Simulation summary

Compound & Theory & Result \\
\hline
+7%-strained Mo(1 ML)/Pt(111) surface with adsorbed oxygen & r2SCAN (VASP, four layers) & E$_{ad}$ of O at 1/4 ML coverage -4.92 eV; adsorption energy E$_{ads}$ of the O added between 1/4 and 1/2 ML -4.72 eV; differential adsorption energy of oxygen on going from 1/2 to 1 monolayer -4.10 eV \\
a (10-11) grain boundary in Ru with C in hole 1 & r2SCAN (our DFT code, relaxing) & GB segregation energy E$_{seg}$ per defect -0.595 eV; boundary energy γ -0.132 J m-2; excess volume ΔV/A 0.463 Å \\
phosphorus substituted for silicon at site 6 (next to 4 Ti and 3 Si) in atomic layer 1 of wide sample 4 of an amorphous Ti$_{0.50}$Si$_{0.50}$ contact on silicon & a tunnelling model on HSE06+SOC & log10 of the specific contact resistance in Ω cm² -9.25 \\
insertion of GaH into the H$_{3}$Si–SH bond & OrbMol (a learned potential, on PBE0 structures) & precursor complex binding energy -0.63 kJ mol⁻¹; ΔE‡ for insertion 66.05 kJ mol⁻¹; overall reaction energy -110.40 kJ mol⁻¹ \\
Si hopping along O-Si⁴⁺-O at a thick Si(001)/SiO2 interface, model A (around 18: Si-O-Si 136° and 129°) at +0.7% strain & r2SCAN (VASP, relaxed) & ΔE$_{f}$ referenced to the same atom in the Si crystal 4.11 eV; energy barrier for the hop 1.13 eV \\
N hopping along Ge(for Si⁰)-Ge(for Si³⁺)-S(for O) at a rough Si(001)/SiO2 interface (entry 19: Si-Si 2.35 Å, Si-O-Si 140°) at +4.0% strain & PET-MAD (a learned potential) & ΔE$_{f}$ referenced to the same atom in the Si crystal -0.313 eV; energy barrier for the hop 2.07 eV \\
oxygen on a monolayer of Zn on Rh(111) at -3.5% strain & PET-MAD (a learned potential) & E$_{ad}$ of O at 1/4 ML coverage -2.86 eV; adsorption energy E$_{ads}$ of the O added between 1/4 and 1/2 ML -2.11 eV; differential adsorption energy of oxygen on going from 1/2 to 1 monolayer 0.259 eV; vertical vibrational frequency of oxygen at a coverage of 1/4 monolayer 448 cm^-1 \\
O/Al(1 ML)/Pt(111) & HSE06 (our DFT code) & E$_{ad}$ of O at 1/4 ML coverage -4.57 eV; adsorption energy E$_{ads}$ of the O added between 1/4 and 1/2 ML -4.95 eV; differential adsorption energy of oxygen on going from 1/2 to 1 monolayer -5.39 eV; work function shift at 1/4 ML coverage 0.09 eV \\
oxygen on a monolayer of Re on Rh on Re(0001) at -1% strain & the mean of r2SCAN and BEEF-vdW & E$_{ad}$ of O at 1/4 ML coverage -3.50 eV; adsorption energy E$_{ads}$ of the O added between 1/4 and 1/2 ML -3.29 eV; differential adsorption energy of oxygen on going from 1/2 to 1 monolayer -3.01 eV; work function shift at 1/4 ML coverage -0.13 eV; vertical vibrational frequency of oxygen at a coverage of 1/4 monolayer 531 cm^-1; energy cost of switching the first and second atomic layers with O on the surface 0.31 eV per atom \\
Al for Si in plane 4 (site 6, with 4 Si as neighbours) at a contact of amorphous Ti0.50Si0.50 on Si, wide sample 6 & a tunnelling model on r2SCAN (VASP, relaxed) & log10 of the specific contact resistance in Ω cm² -9.24 \\
(HO)$_{3}$Si–OH & OrbMol (a learned potential, on PBE0 structures) & silicon–oxygen bond energy 5.906 eV; ΔE$_{rxn}$ with atomic F -0.965 eV \\
As for Si in the film (site 5, with 7 Ti and 1 Si as neighbours) at a contact of amorphous Ti0.50Si0.50 on Si, sample 4 & r2SCAN (VASP, relaxed) & energy change on segregation from the bulk -0.981 eV; electron Schottky barrier shift Δφ$_{Bn}$ -0.0403 eV; change in volume relative to the undoped structure 0.0253 Å3 \\